Computed values

Crystal & Space group & Method & Result \\
\hline
MgBe2(PO4)2 & P-4 & DFT-HSE06 & formation energy from the elements -2.62 eV per atom \\
Ba2TiVO6 & I4mm & r²SCAN+U & D_calc 6.09 g/cm3; formation energy with respect to competing phases 39 meV/atom \\